Computed values

formula & system & functional & result \\
\hline
first intermediate in the aqueous cleavage of the Si-Ge bond of SiH-Ge at a corner of a ten-atom cage cut from silicon and capped with H, as on a (111) face, with Si elsewhere (a cluster model of SiGe) by HF2⁻ & 3 further explicit waters, etchant at 1 mol/L, associative path; at this point: adduct & ωB97M-V/SMD//B3LYP-D4 & Si–Ge(leaving group) Wiberg bond index 0.75; IAO charge on the central Si atom 0.38 e; partial charge on the leaving germanium from intrinsic atomic orbital analysis -0.09 e; new-bond Si–F Wiberg index 0.25 \\
transition state in the aqueous oxidation of the Si-Ge bond of Si(GeH3)3-GeH3 (a cluster model of SiGe) by ClO⁻ & 3 further explicit waters, etchant at 1 mol/L, one-step oxidation; at this point: Si-O forms, Ge-O forms, Si-Ge breaks and O-Cl breaks & ωB97M-V/SMD//B3LYP-D4 & Si–Ge(leaving group) Wiberg bond index 0.79; IAO charge on the central Si atom 0.36 e; partial charge on the leaving germanium from intrinsic atomic orbital analysis 0.21 e; Wiberg bond index of the forming Si–O bond 0.42 \\
first intermediate of Si-Ge bond rupture in Si(GeH3)3-GeH3 (cluster representation of SiGe) by OH⁻ and N(CH3)4⁺ in water & 3 further explicit waters, etchant at 1 mol/L, its parts already together, associative path; at this point: adduct & ωB97M-V/SMD//B3LYP-D4 & Si–Ge(leaving group) Wiberg bond index 0.96; IAO charge on the central Si atom 0.47 e; partial charge on the leaving germanium from intrinsic atomic orbital analysis 0.20 e; new-bond Si–O Wiberg index 0.51 \\
second transition state in the aqueous oxidation of the Si-Ge bond of Si(GeH3)3-GeH3 (a cluster model of SiGe) by H2O2 with F⁻ & 3 further explicit waters, etchant at 1 mol/L, its parts already together, multistep oxidation; at this point: Ge-O forms, Si-Ge breaks, O-O breaks and H transfer & ωB97M-V/SMD//B3LYP-D4 & Si–Ge(leaving group) Wiberg bond index 0.71; IAO charge on the central Si atom 0.42 e; partial charge on the leaving germanium from intrinsic atomic orbital analysis 0.21 e \\
Int-1 in the solution-phase oxidation of the Si-Ge bond in the SiGe model SiH(OH)2-GeH3 by H2SO5 in water & 3 further explicit waters, etchant at 1 mol/L, its parts already together, multistep oxidation; at this point: adduct & ωB97M-V/SMD//B3LYP-D4 & Si–Ge(leaving group) Wiberg bond index 0.90; IAO charge on the central Si atom 1.21 e; partial charge on the leaving germanium from intrinsic atomic orbital analysis 0.18 e \\
second transition state for cleavage of the Si–Ge bond in the SiGe cluster model SiF3-Ge(GeH3)3 by HF2⁻ in water & 3 further explicit waters, etchant at 1 mol/L, associative path; at this point: Si-F forms and H transfer & ωB97M-V/SMD//B3LYP-D4 & Si–Ge(leaving group) Wiberg bond index 0.81; IAO charge on the central Si atom 1.75 e; partial charge on the leaving germanium from intrinsic atomic orbital analysis -0.20 e; Wiberg bond index of the forming Si–F bond 0.14 \\
the first transition state in the aqueous oxidation of the Si-Ge bond of Si(OH)3-GeH3 (a cluster model of SiGe) by H2O2 with HF & 3 further explicit waters, etchant at 1 mol/L, its parts already together, multistep oxidation; at this point: Si-O forms and H transfer & ωB97M-V/SMD//B3LYP-D4 & Si–Ge(leaving group) Wiberg bond index 0.86; IAO charge on the central Si atom 1.54 e; partial charge on the leaving germanium from intrinsic atomic orbital analysis 0.13 e; Wiberg bond index of the forming Si–O bond 0.31 \\
first intermediate in the aqueous oxidation of the Si-Ge bond of Si(OH)2-Ge on an edge of a ten-atom cage cut from silicon and capped with H, as on a (100) face, with Si elsewhere (a cluster model of SiGe) by H2O2 & 3 further explicit waters, etchant at 1 mol/L, multistep oxidation; at this point: adduct & ωB97M-V/SMD//B3LYP-D4 & Si–Ge(leaving group) Wiberg bond index 0.69; IAO charge on the central Si atom 1.27 e; partial charge on the leaving germanium from intrinsic atomic orbital analysis -0.26 e \\